Simulation summary

pristine W(110), reaction HfCl4 → HfCl3* + Cl* at a full inhibitor layer of 1,2-ethanedithiol (bound by ethanedithiol → C2H4* + 2 S* + H2; 2.0 per nm²), 1.48 nm² supercell
functional: r2SCAN+rVV10
remark: not checked against measurements; an unconfirmed saddle; the inhibitors move aside, over an unknown barrier
transition-state energy relative to the separated reactants: -1.04 eV
transition-state energy relative to the adsorbed state: 0.11 eV
inhibitor-induced shift in transition-state energy (inhibited minus uninhibited surface, each at its best site): 1.98 eV